{"compound": "CaLaBi", "space_group": "I4/mmm", "method": "r2SCAN+rVV10", "magnetic moment at the La site [Bohr magnetons]": 0.26}
{"compound": "RhZr2Te4", "space_group": "C2/m", "method": "r2SCAN+rVV10", "imaginary part of the interband dielectric function at 0.5 eV": 49, "imaginary part of the interband dielectric function at 0.75 eV": 38, "imaginary part of the interband dielectric function at 1 eV": 26, "imaginary part of the interband dielectric function at 1.25 eV": 21, "imaginary part of the interband dielectric function at 1.5 eV": 17, "imaginary part of the interband dielectric function at 2 eV": 12}
{"compound": "La2Pd3Ge3", "space_group": "Pmmn", "method": "DFT (r2SCAN)", "imaginary part of the interband dielectric function at 0.5 eV": 66, "imaginary part of the interband dielectric function at 0.75 eV": 34, "imaginary part of the interband dielectric function at 1 eV": 25, "imaginary part of the interband dielectric function at 1.25 eV": 17, "imaginary part of the interband dielectric function at 1.5 eV": 13, "imaginary part of the interband dielectric function at 2 eV": 10}
{"compound": "Sr2NiIr2 intermetallic", "space_group": "Immm, No. 71", "method": "DFT (r2SCAN)", "n(Ni 3d) per atom summed over filled states": 8.9, "barycentre of the filled part of the Ni 3d band referenced to the Fermi energy [eV]": -1.40, "n(Ir 5d) per atom summed over filled states": 8.3, "barycentre of the filled part of the Ir 5d band referenced to the Fermi energy [eV]": -2.83}
{"compound": "ScCrIr2Sb2 (scandium chromium iridium antimonide)", "space_group": "Pmn21, No. 31", "method": "DFT (r2SCAN)", "electronic DOS at the Fermi energy [per eV per atom]": 0.61}
{"compound": "GaCr2V2Se8 (gallium chromium vanadium selenide)", "space_group": "Imm2, No. 44", "method": "DFT (r2SCAN)", "intraband plasma frequency [eV]": 0.31, "square root of the mean-square Fermi velocity [×10⁵ m/s]": 1.05, "product of resistivity and mean free path [×10⁻¹⁶ Ω m²]": 589, "ωp,min [eV]": 0.22, "maximum Drude plasma frequency [eV]": 0.38, "ρλ along the most favorable axis [×10⁻¹⁶ Ω m²]": 376}
{"compound": "NaLiPaBr6 (sodium lithium protactinium bromide)", "space_group": "P-31c, No. 163", "method": "r2SCAN+rVV10", "fully spin-polarised energy range at the top of the valence band [eV]": 2.30, "opposite-spin conduction band edge above the CBM [eV]": 0.37}
{"compound": "K3Na2LiI6 (potassium sodium lithium iodide)", "space_group": "C2/m, No. 12", "method": "r2SCAN+rVV10", "calculated bandgap [eV]": 4.48}